DFT results

r2SCAN meta-GGA predicts that an O atom (neighbours Ga at 1.89 Å (which has 3 O), Zn at 1.91 Å (4 O), Zn at 2.01 Å (4 O); 3.41 Å from the defect) at an O vacancy holding one H (charge -1; as H on metal; the missing O was bonded to 1 Ga and 3 Zn; nearest metals Ga at 1.7 Å, Zn at 1.9 Å, Zn at 2.1 Å, Zn at 2.3 Å and Ga at 3.5 Å) in non-crystalline Ga-Zn oxide of metal composition Ga:Zn = 1:2 (remark: not checked against measurements; a learned potential made the glass; metals trap two of the electrons, and in HSE06 such forms are almost never as stable as charge +1; without the cell's charged background, about 0.2 eV higher per unit of positive charge; with the core hole its sign may differ) has an initial-state O 1s binding-energy shift (relative to its element's mean in the defect-free film) of -0.48 eV and an initial-state O 1s binding-energy shift (relative to the same atom without the defect) of -0.58 eV. r2SCAN meta-GGA predicts that an O atom (bonded to 4 Zn; 3.58 Å from the defect) at interstitial H (charge -1; as H on metal; nearest metals Zn at 1.6 Å, Zn at 1.7 Å, Zn at 2.5 Å, Zn at 3.0 Å and Ga at 3.0 Å) in non-crystalline Ga-Zn oxide of metal composition Ga:Zn = 1:5 (remark: not checked against measurements; a learned potential made the glass; usually not the lowest form at this charge; includes a lasting rearrangement of the glass; without the cell's charged background, about 0.2 eV higher per unit of positive charge; with the core hole its sign may differ) has an initial-state O 1s binding-energy shift (relative to its element's mean in the defect-free film) of -0.03 eV and an initial-state O 1s binding-energy shift (relative to the same atom without the defect) of -0.23 eV. r2SCAN meta-GGA gives an O atom (bonded to 3 Ga; 3.03 Å from the defect) at an O vacancy holding one H (charge +1; as H on metal; the missing O was bonded to 3 Ga; nearest metals Ga at 1.9 Å, Ga at 2.2 Å, Ga at 2.5 Å, Ga at 3.4 Å and Ga at 3.4 Å) in non-crystalline In-Ga oxide of metal composition In:Ga = 1:5 (remark: not checked against measurements; a learned potential made the glass; includes a lasting rearrangement of the glass; without the cell's charged background, about 0.2 eV higher per unit of positive charge; with the core hole its sign may differ) an initial-state O 1s binding-energy shift (relative to its element's mean in the defect-free film) of 0.11 eV and an initial-state O 1s binding-energy shift (relative to the same atom without the defect) of 0.23 eV. r2SCAN meta-GGA predicts that an O atom (bonded to 1 Ga and 2 Zn; to 1 Ga and 3 Zn without the defect; 2.58 Å from the defect) at an O vacancy (charge 0; the missing O was bonded to 4 Zn; nearest metals Zn at 1.8 Å, Zn at 1.8 Å, Zn at 1.9 Å, Zn at 3.0 Å and Ga at 3.3 Å) in non-crystalline Ga-Zn oxide of metal composition Ga:Zn = 1:1 (remark: not checked against measurements; a learned potential made the glass; with the core hole its sign may differ) has an initial-state O 1s binding-energy shift (relative to its element's mean in the defect-free film) of 0.06 eV and an initial-state O 1s binding-energy shift (relative to the same atom without the defect) of -0.11 eV. r2SCAN meta-GGA gives an O atom (bonded to 4 In; 2.90 Å from the defect) at interstitial H (charge -1; as a hydroxyl; nearest metals Ga at 2.5 Å, Ga at 2.5 Å, In at 2.6 Å, In at 2.7 Å and In at 2.8 Å) in amorphous In-Ga-Zn oxide (In:Ga:Zn = 4:1:1) (remark: not checked against measurements; a learned potential made the glass; the structure isn't a minimum in HSE06; metals trap two of the electrons, and in HSE06 such forms are almost never as stable as charge +1; without the cell's charged background, about 0.2 eV higher per unit of positive charge; with the core hole its sign may differ) an initial-state O 1s binding-energy shift (relative to its element's mean in the defect-free film) of 0.32 eV and an initial-state O 1s binding-energy shift (relative to the same atom without the defect) of 0.16 eV. r2SCAN meta-GGA gives an O atom (bonded to 3 In and 1 Ga; 3.44 Å from the defect) at an O vacancy (charge +2; the missing O was bonded to 3 In and 1 Ga; nearest metals In at 1.9 Å, In at 2.2 Å, Ga at 2.4 Å, In at 2.6 Å and In at 3.3 Å) in amorphous In-Ga oxide (In:Ga = 3:1) (remark: not checked against measurements; a learned potential made the glass; without the cell's charged background, about 0.2 eV higher per unit of positive charge; with the core hole its sign may differ) an initial-state O 1s binding-energy shift (relative to its element's mean in the defect-free film) of 0.77 eV and an initial-state O 1s binding-energy shift (relative to the same atom without the defect) of -0.07 eV. r2SCAN meta-GGA predicts that an O atom (bonded to 4 In; 3.85 Å from the defect) at interstitial H (charge -1; as H on metal; nearest metals In at 1.8 Å, In at 2.0 Å, In at 2.1 Å, Ga at 3.2 Å and In at 3.5 Å) in non-crystalline In-Ga oxide of metal composition In:Ga = 2:1 (remark: not checked against measurements; a learned potential made the glass; usually not the lowest form at this charge; without the cell's charged background, about 0.2 eV higher per unit of positive charge; with the core hole its sign may differ) has an initial-state O 1s binding-energy shift (relative to its element's mean in the defect-free film) of 0.60 eV and an initial-state O 1s binding-energy shift (relative to the same atom without the defect) of -0.09 eV. r2SCAN meta-GGA predicts that an O atom (bonded to 2 In and 2 Zn; 3.18 Å from the defect) at an O vacancy with one H 2.2 Å away (charge -1; as H on metal; the missing O was bonded to 2 In and 2 Ga; the metals nearest to the vacant site are In at 1.5 Å, Zn at 1.7 Å, In at 2.3 Å, Ga at 2.8 Å and Ga at 3.7 Å) in amorphous In-Ga-Zn oxide (In:Ga:Zn = 4:2:3) (remark: not checked against measurements; a learned potential made the glass; metals trap two of the electrons, and in HSE06 such forms are almost never as stable as charge +1; without the cell's charged background, about 0.2 eV higher per unit of positive charge; with the core hole its sign may differ) has an initial-state O 1s binding-energy shift (relative to its element's mean in the defect-free film) of -0.28 eV and an initial-state O 1s binding-energy shift (relative to the same atom without the defect) of 0.06 eV. r2SCAN meta-GGA gives an O atom (bonded to 1 In and 3 Zn; 3.19 Å from the defect) at an O vacancy holding one H (charge +1; as H on metal; the missing O was bonded to 4 Zn; nearest metals Zn at 1.9 Å, Zn at 2.0 Å, Zn at 2.0 Å, Zn at 3.0 Å and Zn at 3.5 Å) in amorphous In-Zn oxide (In:Zn = 1:3) (remark: not checked against measurements; a learned potential made the glass; without the cell's charged background, about 0.2 eV higher per unit of positive charge; with the core hole its sign may differ) an initial-state O 1s binding-energy shift (relative to its element's mean in the defect-free film) of 0.08 eV and an initial-state O 1s binding-energy shift (relative to the same atom without the defect) of 0.10 eV. r2SCAN meta-GGA gives an O atom (bonded to 4 In; 2.84 Å from the defect) at an O vacancy holding two H (charge +2; as one H on metal and a hydroxyl; the missing O was bonded to 3 In; nearest metals In at 2.2 Å, In at 2.3 Å, In at 2.4 Å, In at 3.2 Å and In at 3.2 Å) in In2O3 (amorphous) (remark: not checked against measurements; a learned potential made the glass; without the cell's charged background, about 0.2 eV higher per unit of positive charge; with the core hole its sign may differ) an initial-state O 1s binding-energy shift (relative to its element's mean in the defect-free film) of 0.51 eV and an initial-state O 1s binding-energy shift (relative to the same atom without the defect) of 0.14 eV. r2SCAN meta-GGA predicts that an O atom (bonded to 1 In, 1 Ga and 2 Zn; 3.49 Å from the defect) at an O vacancy (charge 0; the missing O was bonded to 2 Ga; nearest metals Ga at 1.7 Å, Ga at 1.7 Å, Zn at 2.7 Å, Ga at 2.9 Å and Zn at 3.1 Å) in In-Ga-Zn oxide (amorphous, 1:4:1 metal atomic ratio) (remark: not checked against measurements; a learned potential made the glass; with the core hole its sign may differ) has an initial-state O 1s binding-energy shift (relative to its element's mean in the defect-free film) of -0.34 eV and an initial-state O 1s binding-energy shift (relative to the same atom without the defect) of 0.14 eV. r2SCAN meta-GGA predicts that an O atom (bonded to 1 In and 2 Ga; 1.92 Å from the defect) at an O vacancy holding two H (charge +2; as one H on metal and a hydroxyl; the missing O was bonded to 2 In and 2 Ga; nearest metals Ga at 2.0 Å, In at 2.3 Å, Ga at 2.3 Å, In at 3.0 Å and In at 3.3 Å) in amorphous In-Ga oxide (In:Ga = 1:1) (remark: not checked against measurements; a learned potential made the glass; without the cell's charged background, about 0.2 eV higher per unit of positive charge; with the core hole its sign may differ) has an initial-state O 1s binding-energy shift (relative to its element's mean in the defect-free film) of 0.02 eV and an initial-state O 1s binding-energy shift (relative to the same atom without the defect) of 0.34 eV.